DFT results

optB88-vdW predicts that a two-dimensional crystal of Hf$_{2}$ZrS$_{6}$ (C2/m) (2 layers) (remark: doubtful) has an average electron effective mass of 0.47 m0.

PBE+D3 gives InAl3AsPSb2 (Cm) (remark: doubtful) an average electron effective mass of 0.26 m0.

r2SCAN meta-GGA gives Mg$_{5}$Zn$_{2}$O$_{7}$ (C2/m) an average electron effective mass of 0.34 m0.

revPBE+D3(BJ) gives SnGeS2Se2 (Pm) an average electron effective mass of 0.42 m0.

DFT (PBE) gives LuScSiGeO7 (P1) an average electron effective mass of 0.51 m0.

PBE+D3(BJ) predicts that AuAsP$_{2}$Se$_{7}$ (C2) has an average electron effective mass of 0.39 m0.

DFT (PBE) predicts that Cu$_{4}$ZnHgSi$_{2}$Se$_{8}$ (C2) (remark: doubtful: the gap is so narrow that the bands may be inverted) has an average electron effective mass of 0.05 m0.

PBE+D4 predicts that Bi$_{3}$SbS$_{4}$Br$_{4}$ (Pm) has an average electron effective mass of 0.38 m0.

DFT (PBE) predicts that In$_{8}$AlGaP$_{6}$As$_{4}$ (P1) (remark: doubtful: the gap is so narrow that the bands may be inverted) has an average electron effective mass of 0.02 m0.

PBE+U predicts that Na$_{3}$AgO$_{2}$ (R$\bar{3}$c) has an average electron effective mass of 0.68 m0.

r2SCAN+rVV10 gives SnGe$_{2}$SSe$_{2}$ (P3m1) (remark: doubtful: the gap is so narrow that the bands may be inverted) an average electron effective mass of 0.10 m0.

DFT (PBE) predicts that MgZnSnSiO6 (R3) has an average electron effective mass of 0.29 m0.

DFT (PBEsol) gives Al$_{2}$Ga$_{2}$SbAs$_{3}$ (Cmm2) an average electron effective mass of 0.06 m0.

PBE+D3(BJ) gives a two-dimensional crystal of Hf$_{3}$Se$_{5}$Te (R3) (1 layer) an average electron effective mass of 0.30 m0.

DFT (PBEsol) predicts that MgAs$_{2}$O$_{6}$ (C2/m) has an average electron effective mass of 0.42 m0.

PBE+D3(BJ) predicts that a two-dimensional crystal of Bi$_{2}$Te$_{2}$S (R$\bar{3}$m) (2 layers) has an average electron effective mass of 0.08 m0.

r2SCAN meta-GGA predicts that SnGeSi10 (Pm) has an average electron effective mass of 0.26 m0.

optB88-vdW predicts that Mg$_{4}$Ge$_{2}$SnSiN$_{8}$ (P1) has an average electron effective mass of 0.27 m0.

DFT (PBE) predicts that TiPtSi (F$\bar{4}$3m) has an average electron effective mass of 0.53 m0.

r2SCAN meta-GGA predicts that BiSbTe$_{3}$ (P2/m) has an average electron effective mass of 0.11 m0.

DFT-LDA gives ZnCd5W2N8 (P1) an average electron effective mass of 0.78 m0.

r2SCAN+D3(BJ) predicts that a sheet of Hf2TiS6 (C2/m) (1 layer) has an average electron effective mass of 0.56 m0.

revPBE+D3(BJ) gives In2AlAs3 (Pm) an average electron effective mass of 0.03 m0.

DFT (PBE) predicts that NaLaHf$_{2}$O$_{6}$ (I$\bar{4}$2m) has an average electron effective mass of 1.53 m0.